Computed values

InAl7N8 (Cm), Nb on Al's site, an ordered alloy, on the 4b site with 4 N neighbours at a mean 1.90 Å by r2SCAN with HSE06 band edges -> zero phonon line (hole capture at charge +1) 2.69 eV, relaxation energy (hole capture at charge +1) 0.76 eV, mean phonon energy (hole capture at charge +1) 85 meV, lower bound on the Huang Rhys factor (hole capture at charge +1) 9.0, classical barrier to nonradiative capture (hole capture at charge +1) 1.23 eV, emission width at 300 K (hole capture at charge +1) 0.62 eV
ordered Ga0.75Al0.25P (No. 215), Cr_Ga, ordered alloy by r2SCAN with HSE06 band edges (remark: this method missed its lab check on levels) -> zero phonon line (hole capture at charge -1) 1.21 eV, relaxation energy (hole capture at charge -1) 0.18 eV, mean phonon energy (hole capture at charge -1) 31 meV, lower bound on the Huang Rhys factor (hole capture at charge -1) 5.9, classical barrier to nonradiative capture (hole capture at charge -1) 1.47 eV, emission width at 300 K (hole capture at charge -1) 0.24 eV
ordered Ga0.125Al0.875N (No. 8), K_Al, alloy with ordered site occupancy, 2a crystallographic site with 4 adjacent nitrogen atoms, 1.90 Å away on average by r2SCAN with HSE06 band edges + a polaron self-interaction correction (remark: a lower state may be missing) -> zero phonon line (electron capture at charge -1) 2.62 eV, relaxation energy (electron capture at charge -1) 0.73 eV, mean phonon energy (electron capture at charge -1) 71 meV, lower bound on the Huang Rhys factor (electron capture at charge -1) 10.3, classical barrier to nonradiative capture (electron capture at charge -1) 1.21 eV, emission width at 300 K (electron capture at charge -1) 0.57 eV
ordered Hf0.5Zr0.5O2 (No. 2), Co_Hf, ordered alloy by hybrid DFT (HSE06) (remark: this method missed its lab check on levels) -> zero phonon line (electron capture at charge -1) 3.37 eV, relaxation energy (electron capture at charge -1) 1.00 eV, mean phonon energy (electron capture at charge -1) 74 meV, lower bound on the Huang Rhys factor (electron capture at charge -1) 13.4, classical barrier to nonradiative capture (electron capture at charge -1) 1.42 eV, emission peak if radiative (electron capture at charge -1) 2.38 eV
YAl3N4 (Cm), Rh on Al's site, an ordered alloy, on the 2a site with 4 N neighbours at a mean 1.95 Å by r2SCAN with HSE06 band edges -> zero phonon line (electron capture at charge +1) 2.21 eV, relaxation energy (electron capture at charge +1) 0.60 eV, mean phonon energy (electron capture at charge +1) 71 meV, lower bound on the Huang Rhys factor (electron capture at charge +1) 8.4, classical barrier to nonradiative capture (electron capture at charge +1) 1.08 eV, emission width at 300 K (electron capture at charge +1) 0.52 eV
cubic Dy2O3, Cu on Dy's site, on the 8a site with 6 O neighbours at a mean 2.28 Å by DD-RSH-CAM (remark: this method missed its lab check on levels) -> zero phonon line (electron capture at charge 0) 4.62 eV, relaxation energy (electron capture at charge 0) 1.41 eV, mean phonon energy (electron capture at charge 0) 62 meV, lower bound on the Huang Rhys factor (electron capture at charge 0) 22.9, classical barrier to nonradiative capture (electron capture at charge 0) 1.82 eV, emission peak if radiative (electron capture at charge 0) 3.21 eV
cubic SrTiO3 (Pm-3m), Re on Ti's site by hybrid DFT (HSE06) (remark: a less sure level) -> zero phonon line (hole capture at charge +2) 2.05 eV, relaxation energy (hole capture at charge +2) 1.00 eV, mean phonon energy (hole capture at charge +2) 84 meV, lower bound on the Huang Rhys factor (hole capture at charge +2) 11.9, classical barrier to nonradiative capture (hole capture at charge +2) 0.27 eV, emission peak if radiative (hole capture at charge +2) 1.05 eV
Al4Sb3As (P-43m), Mn on Al's site, an ordered alloy by hybrid DFT (HSE06) (remark: not converged with the cell's size; this method missed its lab check on levels) -> zero phonon line (electron capture at charge 0) 1.27 eV, relaxation energy (electron capture at charge 0) 0.15 eV, mean phonon energy (electron capture at charge 0) 28 meV, lower bound on the Huang Rhys factor (electron capture at charge 0) 5.3, classical barrier to nonradiative capture (electron capture at charge 0) 2.06 eV, emission peak if radiative (electron capture at charge 0) 1.12 eV